We ran GGA-PBEsol on the band of the Si-O stretch of O bonded to Hf and Si (mixed with the Hf-O stretch of O bonded to Hf and Si; one mode per cell) at the reacting site after the step Hf-O-H* + ZrCl4 → Hf-O-ZrCl3* + HCl (earlier: HfCl4 binds at O-H and loses Cl as HCl, then H2O replaces the grafted group's Cl with OH, releasing HCl (three times)) on OH-terminated α-cristobalite SiO$_2$(101) with 4.9 single Si-OH groups per nm² (in-plane cell area of 1.6 nm²) (remark: not checked against measurements; the product may have lower forms) and found that its infrared intensity (per cell, field normal to the surface) is 210 km/mol.